{"formula": "ordered Hf₀.₇₅Ti₀.₂₅SSe", "sg": "Cm", "case": "sheet, N = 2 layers", "xc": "HSE06+D3", "theoretical min. direct gap [eV]": 1.013}
{"formula": "ScHfTe₄", "sg": "P2/m", "case": "zirconium replacing hafnium, substitution level 1/4", "xc": "r²SCAN+SOC", "average DOS within approximately ±0.4 eV of the Fermi level [states/eV per atom]": 0.380}
{"formula": "(100)-oriented Hf₂CuIn surface", "sg": "I4/mmm", "case": "t_film = 4.4 Å", "xc": "r2SCAN", "⟨d_NN⟩ [angstrom]": 2.765, "film thickness t from the outermost nuclear positions [angstrom]": 2.789, "shortest interatomic distance [angstrom]": 2.667}
{"formula": "Co3C2Se2O10", "sg": "C2/m", "case": "neutral Co vacancy (site 2 of 2), 34-atom cell", "xc": "AM05", "remark": "doubtful: the moment doesn't fit the electron count, so bands are partly filled on this k-mesh", "total spin moment per cell [μ_B]": 14.52, "maximum spin magnetic moment on a single atom [μ_B]": 2.566}